Within DFT (PBEsol), an atomic B adsorbate on the (0001)-oriented surface of ruthenium (Ru) (space group P6₃/mmc, #194) (unreconstructed, with the B step (close-packed, with a triangular microfacet), on the vicinal (01-19) surface with terraces 10.5 Å wide on average, between A and B steps in turn, one B per 8.1 Å of step, with B in the terrace's middle, in an hcp hollow, bonded to 3 Ru of the terrace) is found to have a Δz above the unrelaxed top layer of the terrace of 1.14 angstrom and a shortest boron-ruthenium distance of 2.01 angstrom.